Simulation summary

| Compound | Case | Functional | Remark | Result |
|---|---|---|---|---|
| van der Waals stack of 5 WS2 sheets in the order AbA, CaC, AcA, CbC, BcB | sites labeled bottom to top, uppercase for anions and lowercase for cations | rev-vdW-DF2 | not checked against measurements; this method probably binds layers somewhat too strongly | interlayer binding energy (per interface) 22.71 meV/Å² |
| 5-layer stack of BN in Ab Ca Ab Bc Cb stacking | sites labeled bottom to top, uppercase for anions and lowercase for cations | rev-vdW-DF2 | not checked against measurements; this method probably binds layers somewhat too strongly | interlayer binding energy (per interface) 21.27 meV/Å² |
| stack of α-In2Se3 (fourfold side up), α-In2Se3 (fourfold side down) and α-In2Se3 (fourfold side down) (bottom to top) in AcBbA CaAbC BcCaB stacking | sites labeled bottom to top, uppercase for anions and lowercase for cations | DFT-LDA | not checked against measurements; rough, as the gap is nearly or fully closed; the LDA lacks long-range dispersion | interlayer binding energy (per interface) 10.65 meV/Å² |
| a 5-layer stack of InSe in AbbA CaaC BccB CaaC AbbA stacking | sites lettered from the bottom, anions in capitals | DFT-LDA | not checked against measurements; the LDA lacks long-range dispersion | interlayer binding energy (per interface) 10.19 meV/Å² |
| bilayer of BiTeCl (Te-Bi-Cl from the bottom) on BiTeCl (Cl-Bi-Te from the bottom) sliding from AcB CaB to AcB AbC stacking | sites labeled bottom to top, uppercase for anions and lowercase for cations | DFT-LDA | not checked against measurements; the LDA lacks long-range dispersion | interlayer binding energy 13.08 meV/Å² |
| ZrSSe on ZrS2 with the Se plane at the interface (Se-Zr-S upward), sliding from AbC AbC to AbC BcA stacking | sites labeled bottom to top, uppercase for anions and lowercase for cations, strained to the same lattice parameter | rev-vdW-DF2 | not checked against measurements; sensitive to the choice of valence shells | interlayer binding energy (in AbC AbC stacking) 19.93 meV/Å²; sliding barrier (out of AbC AbC stacking) 34.36 meV per unit cell; sliding barrier per area (out of AbC AbC stacking) 2.922 meV/Å²; sliding barrier (out of AbC BcA stacking) 2.49 meV per unit cell; peak interlayer shear stress (out of AbC AbC stacking) 527 MPa |
| R-type 2L-MoS2 in a sliding-induced stacking transition from AbA BcB to AbA CaC | biaxial strain ε = +1%, site order: bottom to top, uppercase = anion | optB86b-vdW | not checked against measurements; this method probably binds layers somewhat too strongly | interlayer binding energy 24.90 meV/Å²; sliding barrier 16.07 meV per unit cell; sliding barrier per area 1.821 meV/Å² |
| 6L MoSe2 (AbA/BcB/AbA/BcB/AbA/BcB) | sites labeled bottom to top, uppercase for anions and lowercase for cations | rev-vdW-DF2 | not checked against measurements; sensitive to the choice of valence shells | interlayer binding energy (per interface) 22.60 meV/Å² |
| bilayer of H-WSTe (S-W-Te from the bottom) on H-WSTe (Te-W-S from the bottom) sliding from AbA BaB to AbA CbC stacking | sites labeled bottom to top, uppercase for anions and lowercase for cations | DFT-LDA | not checked against measurements; the LDA lacks long-range dispersion | interlayer binding energy (in AbA CbC stacking) 12.54 meV/Å² |
| 1L H-MoTe2 on polar 1L Ga2Te3 (α-In2Se3 type) | 2×2 on √3×√3 cells, rotated by 30°, the polar layer strained to fit, the polar layer's dipole towards H-MoTe2, which lies on its fourfold side | rev-vdW-DF2 | not checked against measurements; rough, as the gap is nearly or fully closed; sensitive to the choice of valence shells | interlayer binding energy 15.60 meV/Å²; interlayer spacing between the facing atomic planes 3.760 Å |
| α-In2Se3-structured Al2Te3 bilayer, face to face through the fourfold sides, AcBbA BcCaB → AcBbA CaAbC sliding | sites labeled bottom to top, uppercase for anions and lowercase for cations | rev-vdW-DF2 | not checked against measurements; sensitive to the choice of valence shells | interlayer binding energy 16.14 meV/Å²; peak interlayer shear stress 284 MPa |
| a stack of α-In2Se3-type In2S3 (fourfold side down), α-In2Se3-type In2S3 (fourfold side up) and α-In2Se3-type In2S3 (fourfold side down) (bottom to top) in AbBcA BcAaB AbBcA stacking | sites lettered from the bottom, anions in capitals | optB86b-vdW | not checked against measurements; this method probably binds layers somewhat too strongly | interlayer binding energy (per interface) 19.47 meV/Å² |